Computed values

crystal  space group  functional  remark  formation energy [eV per atom]
LiIn2BiSe2  I-4m2  LDA  doubtful: it includes the strain energy of another functional's geometry  -0.48
CoCu5  P4/mmm  MACE-MPA-0 (machine-learned potential)  -  0.06